C2Cl6 (Pnma)
functional: r2SCAN+rVV10 shifted to the HSE06 gap
refractive index in the long-wavelength limit: 1.76
ε∞: 3.11
refractive index at a wavelength of 589 nm: 1.79
zero-frequency electronic birefringence Δn(0): 0.126
birefringence Δn at 589 nm: 0.134
νd: 49

BaCuSiTe3 (Pc)
functional: r2SCAN+rVV10 shifted to the HSE06 gap
refractive index in the long-wavelength limit: 2.83
ε∞: 7.98
refractive index at a wavelength of 589 nm: 3.26
zero-frequency electronic birefringence Δn(0): 0.212
birefringence Δn at 589 nm: 0.424
threshold energy for direct absorption of 1 per micrometer: 2.33 eV

lithium carbodiimide (Li2CN2) (#139)
functional: r2SCAN shifted to the HSE06 gap
refractive index in the long-wavelength limit: 1.68
ε∞: 2.84
refractive index at a wavelength of 589 nm: 1.71
zero-frequency electronic birefringence Δn(0): 0.533
birefringence Δn at 589 nm: 0.571
νd: 38

CaKBO3 (#12)
functional: r2SCAN shifted to the HSE06 gap
refractive index in the long-wavelength limit: 1.62
ε∞: 2.63
refractive index at a wavelength of 589 nm: 1.64
zero-frequency electronic birefringence Δn(0): 0.063
birefringence Δn at 589 nm: 0.067
νd: 50

Na3Rb2Br5 (#12)
functional: r2SCAN+rVV10 shifted to the HSE06 gap
refractive index in the long-wavelength limit: 1.64
ε∞: 2.70
refractive index at a wavelength of 589 nm: 1.67
zero-frequency electronic birefringence Δn(0): 0.006
birefringence Δn at 589 nm: 0.006
νd: 37

TlKSb2O4 (#5)
functional: r2SCAN shifted to the HSE06 gap
refractive index in the long-wavelength limit: 2.06
ε∞: 4.24
refractive index at a wavelength of 589 nm: 2.15
zero-frequency electronic birefringence Δn(0): 0.176
birefringence Δn at 589 nm: 0.208
νd: 15

BaCaVO9P2 (#14)
functional: r2SCAN+U shifted to the HSE06 gap
refractive index in the long-wavelength limit: 1.74
ε∞: 3.02
refractive index at a wavelength of 589 nm: 1.76
zero-frequency electronic birefringence Δn(0): 0.086
birefringence Δn at 589 nm: 0.092
νd: 51

RbGeSbTe3 (#11)
functional: r2SCAN+rVV10 shifted to the HSE06 gap
refractive index in the long-wavelength limit: 3.64
ε∞: 13.3
refractive index at a wavelength of 589 nm: 3.79
zero-frequency electronic birefringence Δn(0): 0.970
birefringence Δn at 589 nm: 0.522
threshold energy for direct absorption of 1 per micrometer: 1.32 eV